amorphous indium gallium oxide with an atomic In:Ga ratio of 1:5, O atom (bonded to 3 Ga at 1.87 to 1.91 Å), defect-free, melt-quenched sample 7
functional: LAK on r2SCAN geometries
remark: such values missed their lab check; a learned potential made the glass
quadrupole coupling C_Q of ¹⁷O: 4.68 MHz

amorphous indium gallium oxide with an atomic In:Ga ratio of 2:1, O atom (bonded to 5 In; 3.02 Å from the defect) at interstitial H (charge -1; as a hydroxyl; nearest metals Ga at 2.6 Å, In at 2.7 Å, In at 2.7 Å, In at 2.8 Å and Ga at 3.0 Å)
functional: r2SCAN
remark: such values missed their lab check; a learned potential made the glass; it may ionize in a larger cell; metals trap two of the electrons, and in HSE06 such forms are almost never as stable as charge +1
quadrupole coupling C_Q of ¹⁷O: 2.04 MHz
field-gradient asymmetry η: 0.37

amorphous oxide with a metal composition of In:Ga:Zn = 3:2:1, O atom (bonded to 3 In and 1 Zn at 1.93 to 2.55 Å), defect-free, melt-quenched sample 6
functional: r2SCAN with semicore states
remark: such values missed their lab check; a learned potential made the glass
quadrupole coupling C_Q of ¹⁷O: 3.32 MHz

amorphous indium gallium oxide with an atomic In:Ga ratio of 1:2, O atom (bonded to 1 In and 3 Ga; 3.84 Å from the defect) at an O vacancy holding one H (charge +1; as H on metal; the missing O was bonded to 3 In and 1 Ga; nearest metals Ga at 1.9 Å, In at 2.1 Å, In at 2.3 Å, In at 2.7 Å and In at 3.6 Å)
functional: LAK on r2SCAN geometries
remark: such values missed their lab check; a learned potential made the glass
quadrupole coupling C_Q of ¹⁷O: -2.53 MHz

amorphous oxide with a metal composition of In:Ga:Zn = 2:3:1, O atom (bonded to 2 In and 1 Ga; 3.78 Å from the defect) at interstitial H (charge -1; as a hydroxyl; nearest metals Ga at 2.4 Å, Ga at 2.5 Å, In at 2.6 Å, Ga at 2.7 Å and In at 2.9 Å)
functional: LAK on r2SCAN geometries
remark: such values missed their lab check; a learned potential made the glass; it may ionize in a larger cell; metals trap two of the electrons, and in HSE06 such forms are almost never as stable as charge +1
quadrupole coupling C_Q of ¹⁷O: 5.08 MHz